[r2SCAN+rVV10] Pca2₁ Hf0.25Zr0.75O2 with 3.12% Si on the cation sites, mechanically free, single Zr24Hf7SiO64 SQS, monodomain, long axis as 1, polarization as 3, sign of P taken from the fluorite reference (remark: not checked against measurements): elastic constant C44 = 74 GPa, elastic constant C55 = 76 GPa, elastic constant C66 = 106 GPa
[GGA-PBEsol] polar orthorhombic (Pca21) HfO2 with Y on 6.25% of the cation sites and Mo on 3.12% of the cation sites, mechanically free, single Hf29Y2MoO64 SQS, monodomain, long axis as 1, polarization as 3, sign of P taken from the fluorite reference (remark: not checked against measurements): elastic constant C44 = 87 GPa, elastic constant C55 = 85 GPa, elastic constant C66 = 124 GPa
[LDA] polar orthorhombic (Pca21) Hf0.5Zr0.5O2 with La on 6.25% of the cation sites and W on 3.12% of the cation sites, mechanically free, single Zr15Hf14La2WO64 SQS, monodomain, long axis as 1, polarization as 3, sign of P taken from the fluorite reference (remark: not checked against measurements): elastic constant C44 = 86 GPa, elastic constant C55 = 86 GPa, elastic constant C66 = 122 GPa
[LDA] polar o-ZrO2 with 12.5% of the cations replaced by Gd and 3.12% of the O sites left vacant as compensation, single-domain (001) epitaxial film at +2% in-plane biaxial strain, single Zr28Gd4O62 SQS, 1 ∥ long axis, 3 ∥ polarization defined relative to the fluorite phase (remark: not checked against measurements; a more distorted form of the stress-free polar phase is lower): elastic constant C44 = 69 GPa, elastic constant C55 = 63 GPa, elastic constant C66 = 88 GPa
[GGA-PBEsol] polar orthorhombic (Pca21) HfO2 with Si on 6.25% of the cation sites and Sn on 6.25% of the cation sites, mechanically free, single Hf28Si2Sn2O64 SQS, monodomain, long axis as 1, polarization as 3, sign of P taken from the fluorite reference (remark: not checked against measurements; the polar phase is strongly distorted): elastic constant C44 = 72 GPa, elastic constant C55 = 24 GPa, elastic constant C66 = 77 GPa
[r²SCAN] polar orthorhombic (Pca21) Hf0.5Zr0.5O2 with Sr on 3.12% of the cation sites and W on 3.12% of the cation sites, mechanically free, single Hf15Zr15SrWO64 SQS, monodomain, long axis as 1, polarization as 3, sign of P taken from the fluorite reference (remark: not checked against measurements): elastic constant C44 = 86 GPa, elastic constant C55 = 77 GPa, elastic constant C66 = 118 GPa
[HSE] polar orthorhombic (Pca21) Hf0.5Zr0.5O2 with Mg on 3.12% of the cation sites and Ta on 6.25% of the cation sites, stress-free, one quasi-random Zr15Hf14Ta2MgO64 cell, single domain, axis 1 the long one and 3 along the polarization as counted from fluorite (remark: not checked against measurements): elastic constant C44 = 92 GPa, elastic constant C55 = 83 GPa, elastic constant C66 = 123 GPa
[HSE] HfO2:S in the polar Pca21 orthorhombic phase, 3.12% anion-site substitution, zero external stress, Hf32O62S2 periodic cell, one domain, index 1 for the long axis and 3 for the polar axis, pointing along P relative to fluorite (remark: not checked against measurements): elastic constant C44 = 87 GPa, elastic constant C55 = 91 GPa, elastic constant C66 = 132 GPa